crystal  space group  functional  energy separation ΔE to the next valence band [eV]
MgCdSe2  P3m1  r²SCAN+rVV10  0.00